gaseous NbF2, name: niobium difluoride by ωB97M-V without VV10//ωB97X-D3(BJ) -> μ 0.53 D
fragmentation of an isolated Nb(SH)2 molecule into Nb(SH)⁻ and SH upon electron attachment by PBE0-D3(BJ)//ωB97X-D3(BJ) (remark: not checked against measurements; a ground state's spin is unsure) -> thermochemical reaction threshold ΔE(0 K) 2.91 eV
a free-standing (011) film of 8 cation layers cut from monoclinic (P21/c) ZrO2, 2×1 cell, bare by r2SCAN+rVV10 (remark: not checked against measurements; the k-mesh can miss a band edge) -> electron affinity from the bulk CBM, averaged over both surfaces 2.15 eV
Si segregated at the Σ5 (210)[001] symmetric tilt grain boundary in fcc Cu, Cu-site substitution, d = 2.6 Å from the GB plane, GB area per solute 0.86 nm² by r2SCAN (remark: this method missed its lab check) -> E_seg relative to a substitutional site in bulk Cu (negative if bound) -0.03 eV
H3O⁺-mediated Si–O bond hydrolysis in Si(OH)2F–OSiH3 (SiO2 cluster model) in aqueous solution, 1 further explicit water, etchant at 1 mol/L, associative path by ωB97M-V/SMD//B3LYP-D4 (remark: this method missed its lab check; a structure keeps a stray imaginary mode; with so few waters the separated reactants lie too high, so the etchant seems too reactive) -> electronic energy of the second transition state (Si–O bond breaking with hydrogen transfer) with respect to the isolated reactants 27.2 kJ/mol
SiF4/NiSi(010) adsorption system, bare substrate, Pnma axes with b < a and b < c, non-dissociative adsorption, θ = 0.89 nm⁻² by r2SCAN+rVV10 (remark: the thin slab distorts; the surface is metastable, as it has a lower form; at best metastable, as a reacted form is lower in r2SCAN+rVV10) -> distortion energy of the surface on adsorption 0.00 eV, E(adsorbate in adsorbed geometry) − E(relaxed free adsorbate) 0.00 eV, adsorbate-slab interaction energy, excluding deformation energies -0.28 eV, Ec^nl contribution to E_ads -0.18 eV, change in vibrational zero-point energy (ZPE) due to adsorption 0.01 eV, highest harmonic wavenumber of the adsorbate 1021 cm^-1
C DB with three Si nearest neighbours near the interface of SiO2/4H-SiC, polar faces, 0.8 Å into the 4H-SiC from interface 2, the C face, (000-1), of 4H-SiC against SiO2, total charge +1, reaction: C-H → bare C + H in a nearby bond by HISS (remark: one path at one site in one model; the same calculation in HSE06 missed its lab check) -> energy of the transition state relative to the neutral passivated site alone and a hole at the valence edge of 4H-SiC 3.15 eV, energy of the final state relative to the neutral passivated site alone and a hole at the valence edge of 4H-SiC 2.13 eV
acetylacetone (enol) adsorbed on diamond(100)-(2×1), with one H on each dimer atom, non-dissociative adsorption, θ = 0.99 nm⁻² by rev-vdW-DF2//r2SCAN+rVV10 (remark: not checked against measurements) -> binding energy to the surface (negative if bound) -0.43 eV
gadolinium-doped zinc blende Al0.67Sc0.33N, 2.08 at.% on the cation sublattice, relaxed lattice parameters and positions (zero stress), one Al31Sc16GdN48 SQS, no configurational averaging by HSE06 on r2SCAN+rVV10 geometries (remark: not checked against measurements; 4f levels left out) -> valence band edge relative to the wurtzite VBM, with levels aligned at the anions 0.03 eV, conduction band minimum relative to that of the wurtzite phase, anion-aligned -0.67 eV
amorphous oxide with a metal composition of In:Ga:Zn = 3:1:2, O vacancy (charge +1; the missing O was bonded to 1 In, 1 Ga and 2 Zn; nearest metals Ga at 2.0 Å, Zn at 2.1 Å, Zn at 2.3 Å, In at 2.6 Å and Ga at 3.3 Å) by HSE06 on r2SCAN geometries (remark: not checked against measurements; a learned potential made the glass; this form is never the stable one in HSE06) -> square root of the second central moment of the full EPR spectrum due to In, Ga and H hyperfine interactions 23.8 mT, overall ESR hyperfine broadening from In, Ga and H nuclei (standard deviation σ, single dominant nucleus excluded) 9.7 mT, effective fraction of the ~170-atom cell over which the spin is delocalised (participation ratio) 0.064
cubic boron monophosphide, substitutional Y impurity at the B site, charge state 0, optimized geometry with off-center Y, 1E20 defects/cc by r2SCAN + T-matrix and Boltzmann transport (remark: this method missed its lab check; may not be converged in the phonon mesh) -> lattice thermal conductivity κL at room temperature in the mass-only approximation for defect scattering 154 W/(m K), LTC at room temperature with the defect modelled solely by changes in interatomic force constants 148 W/(m K)
electron-attachment-induced cleavage of vapor-phase SiFBr2I into neutral SiFBr2 and the atomic iodine anion by CCSD(T)//ωB97X-D3(BJ) (remark: not checked against measurements) -> thermochemical reaction threshold ΔE(0 K) 0.14 eV